Calculated properties

formula & system & functional & remark & result \\
\hline
non-crystalline InGaZnO$_4$ & In atom (bonded to 6 O; 3.83 Å from the defect) at an O vacancy with one H 2.3 Å away (charge +1; as H on metal; the missing O was bonded to 1 In, 1 Ga and 2 Zn; the metals nearest to the vacant site are Ga at 2.0 Å, Zn at 2.2 Å, Zn at 2.4 Å, In at 3.0 Å and Ga at 3.1 Å) & LAK on r2SCAN geometries & such values missed their lab check, which had only other elements; a learned potential made the glass & quadrupole coupling C_Q of ¹¹⁵In 160 MHz \\
amorphous In-Ga mixed oxide with a molar In-to-Ga ratio of 2:1 & In atom (neighbours O at 2.05, 2.11, 2.18, 2.20, 2.26 and 2.58 Å; nearest metal Ga at 3.11 Å; 2.55 Å from the defect) at interstitial H (charge +1; as a hydroxyl; nearest metals In at 2.5 Å, In at 2.6 Å, Ga at 2.6 Å, In at 3.0 Å and In at 3.3 Å) & LAK on r2SCAN geometries & such values missed their lab check, which had only other elements; a learned potential made the glass & quadrupole coupling C_Q of ¹¹⁵In 125 MHz; field-gradient asymmetry η 0.57 \\
amorphous In-Ga mixed oxide with a molar In-to-Ga ratio of 1:5 & In atom (with a share of the trapped electrons; neighbours O at 2.09, 2.11, 2.25 and 2.33 Å; nearest metal Ga at 2.63 Å; 2.56 Å from the defect) at interstitial H (charge -1; as a hydroxyl; nearest metals Ga at 2.4 Å, In at 2.6 Å, Ga at 2.6 Å, Ga at 2.9 Å and In at 3.2 Å) & r²SCAN & such values missed their lab check, which had only other elements; a learned potential made the glass; metals trap two of the electrons, and in HSE06 such forms are almost never as stable as charge +1; includes a lasting rearrangement of the glass & quadrupole coupling C_Q of ¹¹⁵In 441 MHz; field-gradient asymmetry η 0.17 \\
amorphous In-Zn mixed oxide with a molar In-to-Zn ratio of 1:2 & In atom (bonded to 4 O; to 5 O without the defect; 2.84 Å from the defect) at an O vacancy (charge 0; the missing O was bonded to 1 In and 3 Zn; nearest metals Zn at 1.5 Å, Zn at 1.7 Å, Zn at 1.8 Å, In at 2.8 Å and In at 2.9 Å) & HSE06 on r2SCAN geometries & such values missed their lab check, which had only other elements; a learned potential made the glass; the sign means little, as η is near 1 & quadrupole coupling C_Q of ¹¹⁵In -93 MHz \\